Computed values

## Bi2PbS4 (Pnma)
r²SCAN results
magnetic moment: 0.00 μB/atom

## GaHf2N (P6_3/mmc)
r²SCAN results
magnetic moment: 0.00 μB/atom

## monoclinic Cr3Te4
r²SCAN results
magnetic moment: 1.43 μB/atom
experiment: saturation moment per atom 0.986 μB (monoclinic)

## CuSbS (Pnma)
r2SCAN+rVV10 results
magnetic moment: 0.00 μB/atom

## F48GaTi7Zn8 (R-3)
r2SCAN0 results
remark: the magnetic order is undecided
magnetic moment: 0.02 μB/atom

## HNSc2 (P3m1)
PBEsol results
magnetic moment: 0.15 μB/atom

## Ca7Ge16MgO40 (P1)
HSE06 results
magnetic moment: 0.00 μB/atom

## La7Cu16CoO32 (P1)
HSE06 results
magnetic moment: 0.21 μB/atom

## O40Sn3Ti16W (P1)
r²SCAN results
remark: the magnetic order is undecided
magnetic moment: 0.03 μB/atom

## orthorhombic CaVO3 (Pnma)
r2SCAN+U results
magnetic moment: 0.00 μB/atom

## Cu2Rb2S4Zr (P4_2/mcm)
r2SCAN+rVV10 results
magnetic moment: 0.00 μB/atom

## CoGa3Zr3 (Cmcm)
r²SCAN results
magnetic moment: 0.00 μB/atom

## Sr8Cu8ClF31 (Cm)
r2SCAN+U results
remark: the magnetic order is undecided
magnetic moment: 0.00 μB/atom

## CoTaTe3 (P2_1/m)
r²SCAN results
remark: the magnetic order is undecided
magnetic moment: 0.00 μB/atom

## MnO3Si (C2/c)
r2SCAN+U+rVV10 results
magnetic moment: 0.00 μB/atom

## Cd8Hg3Te12W (P1)
r2SCAN+rVV10 results
remark: the magnetic order is undecided
magnetic moment: 0.00 μB/atom

## ordered TiGe0.25Si1.75 (I2_12_12_1)
r²SCAN results
magnetic moment: 0.00 μB/atom

## As7Bi24OsS48 (P1)
r2SCAN+rVV10 results
remark: the magnetic order is undecided
magnetic moment: 0.01 μB/atom

## Ga3O2Sc6 (I4/mmm)
r2SCAN+rVV10 results
magnetic moment: 0.00 μB/atom

## Ag2ZrF7 (P21/c)
r2SCAN+rVV10 results
magnetic moment: 0.10 μB/atom

## CeMgGa3 (I-4m2)
r2SCAN+rVV10 results
remark: the magnetic order is undecided
magnetic moment: 0.00 μB/atom

## ordered In0.25Al0.75Te (P6_3mc)
r²SCAN results
magnetic moment: 0.00 μB/atom

## Cu2Hf3Os (P4/mmm)
r²SCAN results
magnetic moment: 0.00 μB/atom

## K16S16Se8Si7Ti (Cm)
r2SCAN+rVV10 results
magnetic moment: 0.00 μB/atom